According to harmonic transition-state theory on rev-vdW-DF2, the conversion of adsorbed MoOF4 and adsorbed zinc into adsorbed MoOF3 and adsorbed ZnF on Mo(110) (remark: this method missed its lab check on barriers; only an estimate, as no saddle converged; further bonds break past the saddle) has a log10 of the forward rate constant in site⁻¹ s⁻¹ at 200 °C and unit coverages of 8.7, a log10 of the forward rate constant in site⁻¹ s⁻¹ at 300 °C and unit coverages of 9.7, a log10 of the forward rate constant in site⁻¹ s⁻¹ at 400 °C and unit coverages of 10.3 and a lg(k_rev/s⁻¹) at 300 °C, site-normalised, unit coverages of 6.5.
According to harmonic transition-state theory on rev-vdW-DF2, the conversion of adsorbed NH2 and adsorbed oxygen into adsorbed NH and adsorbed OH on Ru(10-15) (remark: this method missed its lab check on barriers) has a log10 of the forward rate constant in site⁻¹ s⁻¹ at 200 °C and unit coverages of -1.9, a log10 of the forward rate constant in site⁻¹ s⁻¹ at 300 °C and unit coverages of 0.6, a log10 of the forward rate constant in site⁻¹ s⁻¹ at 400 °C and unit coverages of 2.4 and a lg(k_rev/s⁻¹) at 300 °C, site-normalised, unit coverages of 3.2.